{"compound": "MoBr3* → MoBr2* + Br* on Si-terminated Mo3Si(110) with 17.7 Si/nm² preadsorbed", "system": "1.35 nm² of surface per periodic cell", "method": "rev-vdW-DF2", "remark": "this method puts whole depositions too far uphill; the surface itself rearranges; an adsorbed state may be short-lived; the search may have missed a lower arrangement of the layer", "reaction energy relative to isolated adsorbed species, without coadsorbate interactions [eV]": -0.32}
{"compound": "monoclinic HfO2", "system": "Mg_Hf-Nb_Hf, charge -2, spin 1/2, about C1 symmetry, nucleus: O with 3 Hf at 2.15 to 2.25 Å and 1 Nb at 2.18 Å, 2.18 Å from the atom with the most spin", "method": "r2SCAN on HSE06 geometries", "C_Q(¹⁷O) [MHz]": -1.01, "spin-up minus spin-down electron count in the atom's Voronoi cell [electrons]": 0.036}
{"compound": "the sublimation 1/3 Sn3(Me)6S3(s) → SnC2H6S(g)", "system": "molecular crystal, space group P43212, 4 formula units per primitive cell", "method": "PBE0-D4//rev-vdW-DF2", "remark": "the same calculation in rev-vdW-DF2 missed its lab check on differences between like compounds", "ΔH_sub(298 K) [kJ mol⁻¹]": 220.3}
{"compound": "the reaction MoH2Cp2* → MoHCp2* + H* on Si-terminated tetragonal MoSi2(112) precovered with 3.0 (Cp) per nm²", "system": "1.65 nm² cell", "method": "rev-vdW-DF2", "remark": "this method missed its lab check on clean surfaces' barriers; the search may have missed a lower arrangement of the layer", "forward activation barrier from the adsorbed reactant [eV]": 0.67}
{"compound": "rhodium (111) surface, bare before adsorption, with 12.1 × 10¹⁴ N atoms/cm² adsorbed", "system": "simulation cell with a 0.75 nm² cross-section parallel to the surface", "method": "r2SCAN+rVV10", "remark": "a rebuilt layer, which a real surface needn't reach; r2SCAN+rVV10's magnetism here may be an artefact; this method missed its lab check on level shifts", "electronic work function [eV]": 5.72, "work function change upon surface modification [eV]": 0.48}
{"compound": "Si0.5Ge0.5(100), with OH on each dimer's Si and H on its Ge, on alternate sides of the row", "system": "etch step (*Ge)2(*GeH)Si(OH) + HF(g) + HF(g) → (*Ge)(*GeH)SiF(OH) + *GeH + HF(g) (HF breaking the Si-Ge back bond, with a second HF as the proton's relay), at the Si that starts bonded to O at 1.66, Ge at 2.39, Ge at 2.39 and Ge at 2.46 Å, whose 2.39 Å bond breaks, 1.22 nm² cell", "method": "rev-vdW-DF2//r2SCAN+rVV10", "remark": "not checked against measurements; one random arrangement of the alloy", "co-adsorption energy of the two reactant molecules (negative if bound) [eV]": -1.34, "net energy change from isolated reactants to isolated products [eV]": -0.57, "net energy change from separated reactants to separated products at the best site located [eV]": -0.77, "adsorbed product complex energy with respect to the isolated reactants [eV]": -0.89}
{"compound": "gaseous NbCl4(OtBu)", "system": "name: (tert-butoxo)tetrachloroniobium", "method": "ωB97X-D3(BJ)", "maximum Cl–Nb–O valence angle [degrees]": 112}
{"compound": "SiO2(101) (α-cristobalite, 4.9 single silanols/nm²)", "system": "band of the O-H stretch of OH bonded to Si (the lower in wavenumber of 2 such; one mode per cell) at the reacting site after the step Zn-O-H* + HfCl4 → Zn-O-HfCl3* + HCl (earlier: ZnMe2 binds at O-H and loses Me as CH4, then H2O replaces the grafted group's Me with OH, releasing CH4), cell covering 1.6 square nanometres", "method": "rev-vdW-DF2", "remark": "the product may have lower forms", "average interatomic distance in the bonds that stretch [angstrom]": 0.975}
{"compound": "amorphous In-Zn oxide (In:Zn = 1:5)", "system": "In atom (bonded to 6 O at 2.16 to 2.31 Å), defect-free, quenched sample 3", "method": "LAK on r2SCAN geometries", "remark": "such values missed their lab check, which had only other elements; a learned potential made the glass", "C_Q(¹¹⁵In) [MHz]": 168}
{"compound": "HfZrO4", "space_group": "Pc, No. 7", "system": "Al_Zr-Ta_Hf, polar orthorhombic phase, Hf and Zr in alternate (001) planes, charge +1, spin 1/2, about C1 symmetry, nucleus: Ta with 7 O at 1.93 to 2.22 Å, part of the defect, 3.25 Å from the atom with the most spin", "method": "r2SCAN on HSE06 geometries", "remark": "transition-metal guests' couplings missed their lab check; a lower, rearranged state exists; the isotropic part lacks core polarization; in a test radical the isotropic part was over 25% off the all-electron value", "axial component b of the ¹⁸¹Ta hyperfine tensor (A∥ = A_iso + 2b) [MHz]": 0.43}
{"compound": "a-SnO2", "system": "reaction Sn-O + NH3 → Sn-NH2 + H-O of one molecule with one Sn-O bond, one scissile bond of 2.01 Å selected for a low-lying transition state, with 6 O around the target Sn and 3 Sn around the leaving O, whose other bonds are at 132° and 138° to it", "method": "r2SCAN+rVV10", "remark": "barely checked against measurements; a learned potential made the glass; other bonds change too; probably about 0.2 eV too low, to judge by coupled cluster on molecules; the search is unsure in glasses with a metal; the attacked bond doesn't fully break", "transition-state energy relative to the gas-phase molecule and pristine glass [eV]": 0.03}
{"compound": "GaP (F-43m) with S on 3.12% of the P sites (7.7×10²⁰ cm⁻³)", "system": "periodic array of neutral dopants, at the undoped r2SCAN lattice, no spin-orbit coupling", "method": "HSE06 on r2SCAN geometries", "remark": "not checked against measurements", "doped-to-undoped band velocity ratio at the Fermi surface, corrected for supercell band folding": 1.02, "Bloch spectral weight of the unfolded band at the Fermi level E_F [%]": 76, "S character of the band at the Fermi surface [%]": 3.9, "projected weight of the undoped band on the atom to be replaced, at the Fermi surface [%]": 1.2}
{"compound": "individual Mn adatom on W(110) at +1.5% (tensile) in-plane biaxial strain", "method": "RPBE", "remark": "not checked against measurements", "E_a for hopping along the fast-diffusion direction [eV]": 0.338}
{"compound": "NH2/NH-terminated β-Si3N4(0001) with 6.0 NH2 nm⁻² and 6.0 NH nm⁻²", "system": "N atom (in C2CoNO3; bonded to O and Co) of the adsorbed product of the step Co(CO)3(NO) → Co(CO)2(NO)* + CO, surface concentration Γ = 0.67 nm⁻²", "method": "r2SCAN on r2SCAN+rVV10 geometries", "remark": "the product may have lower forms", "Bader charge on N in the ground state [e]": 0.13}
{"compound": "amorphous In-Ga mixed oxide with a molar In-to-Ga ratio of 1:5", "system": "O atom (neighbours Ga at 1.80 Å (which has 4 O), Ga at 1.80 Å (4 O); 2.68 Å from the defect) at an O vacancy with one H 3.2 Å away (charge -1; as H on metal; the missing O was bonded to 3 Ga; the metals nearest to the vacant site are Ga at 1.6 Å, In at 1.8 Å, Ga at 2.1 Å, Ga at 3.1 Å and Ga at 3.4 Å)", "method": "r2SCAN ΔSCF", "remark": "not checked against measurements; a learned potential made the glass; metals trap two of the electrons, and in HSE06 such forms are almost never as stable as charge +1; without the cell's charged background, about 0.2 eV higher per unit of positive charge", "O 1s XPS binding energy shift vs. the mean over O atoms in the defect-free film [eV]": -0.89}
{"compound": "bond-breaking step SiF2CH3* → CH3* + SiF2* on C54-TiSi2(131) (a < b < c) terminated in Si/Ti", "method": "harmonic transition-state theory on r2SCAN+rVV10//rev-vdW-DF2", "remark": "the same calculation in rev-vdW-DF2 missed its lab check on barriers", "log10 of the forward rate constant in s⁻¹ at 200 °C": 5.6, "log10 of the forward rate constant in s⁻¹ at 300 °C": 7.0, "log10 of the forward rate constant in s⁻¹ at 400 °C": 7.9, "log10 of the site-normalized backward rate constant in s⁻¹ at unit coverages, 300 °C": 8.8}
{"compound": "aqueous-phase [CeCl2(OH)(H2O)4]+", "system": "pentagonal-bipyramidal geometry, singlet state", "method": "B3LYP-D4/C-PCM with no outer waters", "minimum cerium-to-chlorine bond distance [angstrom]": 2.649, "Ce–Cl bond length (max) [angstrom]": 2.669, "cerium–hydroxide bond length [angstrom]": 2.057, "shortest Ce–OH2 bond length [angstrom]": 2.484, "largest Ce–O_w bond distance [angstrom]": 2.520}
{"compound": "gaseous TeMe(OSiMe3)", "system": "name: methyl(trimethylsiloxo)tellurium", "method": "binary-encounter-Bethe (BEB) theory on Hartree-Fock orbitals with an ωB97M-V threshold", "remark": "this method missed its lab check", "maximum total electron ionization cross section σ_max [Å²]": 20.8}
{"compound": "reaction SiH3CH3* → SiH2CH3* + H* on Si-terminated MnP-type RhSi(011) (axes b < a < c) precovered with 10.1 F per nm²", "system": "1.58 nm² of surface per periodic cell", "method": "optB88-vdW//rev-vdW-DF2", "remark": "the same calculation in rev-vdW-DF2 missed its lab check on clean surfaces' barriers; the surface itself rearranges; the layer rearranges into a lower form than its reference; the layer has a lower arrangement that the search missed; counts from the reactant's rearranged layer; may include a further rebuilding of the surface; the barrier may be too low, as DFT didn't follow the whole path", "forward activation barrier from the adsorbed reactant [eV]": 0.18}
{"compound": "an O vacancy holding one H in amorphous Al-Sn-Zn oxide (Al:Sn:Zn = 1:2:4)", "system": "mean over sites, Fermi level at the conduction band minimum, against ½O2 and ½H2", "method": "HISS", "remark": "a learned potential made the glass; not checked against measurements", "energy of formation for charge state +1 [eV]": 3.55}
{"compound": "O vacancy with added H near the interface of orthorhombic Hf0.5Zr0.5O2(100) on amorphous SiO2", "system": "within orthorhombic-phase Hf0.5Zr0.5O2 at a distance of 0.3 Å from interface 2", "method": "r2SCAN", "remark": "one site in one model; the defect moves or rebonds away from this site; the passivant doesn't stay bonded at the defect; includes a wider rearrangement of the stack; its depth differs with its charge; not checked against measurements", "passivation energy E_pass (H2-molecule reference, negative = exothermic) at midgap Fermi level of orthorhombic Hf0.5Zr0.5O2 [eV]": 0.07}
{"compound": "amorphous In-Ga-Zn oxide (In:Ga:Zn = 5:1:6)", "system": "36 Zn atoms, defect-free, quenched sample 5", "method": "r2SCAN with semicore states", "remark": "such values missed their lab check; a learned potential made the glass", "mean absolute ⁶⁷Zn quadrupolar coupling constant C_Q over all sites [MHz]": 22.6, "average magnitude of C_Q(⁶⁷Zn) for the 3 Zn atoms bonded to 3 O [MHz]": 54.9, "average magnitude of C_Q(⁶⁷Zn) for the 22 Zn atoms bonded to 4 O [MHz]": 20.9, "average magnitude of C_Q(⁶⁷Zn) for the 11 Zn atoms bonded to 5 O [MHz]": 17.3}
{"compound": "CH3 adsorbed on the Co/Si-terminated (100) surface of CoSi at an acetylacetonate precoverage of 2.6 nm⁻²", "system": "1.56 nm² cell, acac: acetylacetonate", "method": "optB88-vdW//rev-vdW-DF2", "remark": "the same calculation in rev-vdW-DF2 missed its lab check on clean surfaces", "energy of adsorption (negative = exothermic) [eV]": -1.59}
{"compound": "non-crystalline In–Ga–Zn oxide with [In]:[Ga]:[Zn] = 1:3:2", "system": "Ga atom (bonded to 4 O; to 5 O without the defect; 3.21 Å from the defect) at an O vacancy (charge +2; the missing O was bonded to 2 In, 1 Ga and 1 Zn; nearest metals Zn at 2.2 Å, In at 2.3 Å, In at 2.3 Å, Ga at 2.9 Å and Ga at 3.2 Å)", "method": "LAK on r2SCAN geometries", "remark": "such values missed their lab check; a learned potential made the glass", "C_Q (e²qQ/h) of ⁷¹Ga [MHz]": 12.2}
{"compound": "Aurivillius-phase SrBi2Ta2O9", "space_group": "Cmc21, No. 36", "system": "Cd_Ta", "method": "r2SCAN", "remark": "this charge state isn't settled", "nearest-neighbour Cd–O distance, charge state +3 [angstrom]": 2.10, "displacement of Cd from the lattice site in charge state +3 [angstrom]": 0.14}
{"compound": "In diffusion in fcc Ir (bulk)", "method": "r2SCAN", "remark": "this method missed its lab check", "ΔE_sub of In relative to the most stable In state there [eV]": 0.00, "E(In_Ir + V_Ir pair) − E(most stable In state there) [eV]": 1.32}
{"compound": "AlP (F-43m) with 6.25% of the P atoms replaced by Ge (1.5×10²¹ cm⁻³)", "system": "periodic neutral impurities, r2SCAN lattice of the undoped host, spin-orbit coupling neglected", "method": "TASK on r2SCAN geometries", "remark": "not checked against measurements; its carriers are neither clearly free nor bound", "ΔE of the lowest split CBM level (doped minus undoped) [eV]": 0.025, "spectral weight of the lowest level of the split conduction band edge [%]": 33, "change in energy on doping of the second-lowest level arising from the conduction band edge splitting [eV]": 0.097, "spectral weight of the second-lowest CBM-derived level [%]": 66}
{"compound": "low-density a-InGaZnO4 model with ρ = 4.75 g·cm⁻³", "system": "metal with a share of the trapped electrons at interstitial H (charge -1; with two electrons trapped on metals)", "method": "LAK on r2SCAN geometries", "remark": "such values missed their lab check; a learned potential made the glass; some sites may ionize in a larger cell; some sites aren't minima in HSE06; most sites include a lasting rearrangement of the glass; most sites are probably less stable than at charge +1", "site-averaged magnitude of the ⁷¹Ga NMR quadrupolar coupling C_Q (6 such Ga sites) [MHz]": 20.8, "lower end of the range of unsigned ⁷¹Ga quadrupole couplings C_Q at 6 such gallium sites [MHz]": 17.3, "magnitude of the strongest ⁷¹Ga NMR quadrupolar coupling C_Q among 6 such Ga sites [MHz]": 25.0, "1σ spread in the absolute ⁷¹Ga quadrupole coupling constant C_Q across 6 sites where the atom is Ga [MHz]": 3.2}
{"compound": "the reaction CH3CH2I* → CH3CHI* + H* on Mo(110) precovered with 2.3 acac per nm²", "system": "1.75 nm² cell, acac: acetylacetonate", "method": "r2SCAN+rVV10//rev-vdW-DF2", "remark": "the same calculation in rev-vdW-DF2 missed its lab check on clean surfaces' barriers; the layer has a lower arrangement that the search missed; any barrier to entering the layer is left out", "energy of the activated complex relative to the reactant in the gas phase [eV]": -0.12}
{"compound": "B4 ZnO", "system": "Cu_Zn-Mg_Zn, charge +1, spin 1, about C1 symmetry, nucleus: O with 1 Cu at 1.89 Å and 3 Zn at 1.99 to 2.04 Å, 1.89 Å from the atom with the most spin", "method": "PBEsol on HSE06 geometries", "isotropic hyperfine interaction with the oxygen-17 nucleus [MHz]": -6.33, "¹⁷O dipolar hyperfine coupling T (A∥ = a_iso + 2T) [MHz]": -6.84, "C_Q(¹⁷O) [MHz]": -1.36, "spin-up minus spin-down electron count in the atom's Voronoi cell [electrons]": 0.148}
{"compound": "amorphous In-Zn oxide (In:Zn = 1:3)", "system": "O atom (bonded to 1 In and 3 Zn at 2.01 to 2.13 Å), defect-free, quenched sample 5", "method": "r2SCAN with semicore states", "remark": "such values missed their lab check; a learned potential made the glass; the sign means little, as η is near 1", "¹⁷O NMR quadrupolar coupling parameter C_Q [MHz]": 1.29}
{"compound": "Co", "space_group": "P63/mmc, No. 194", "system": "pulled along [0001] under a steady isostatic pressure of 8 GPa, otherwise free to deform, stress and strain zeroed after pressurization", "method": "RPBE", "remark": "not checked against measurements; in PBEsol an instability sets in before the peak", "theoretical tensile strength, taken at the first true-stress peak [GPa]": 40.1, "engineering strain corresponding to the ideal tensile strength [%]": 30}